Computed values

iron oxide Fe$_{5}$O$_{7}$ (#8) by r²SCAN+U → calculated band-gap energy 0.45 eV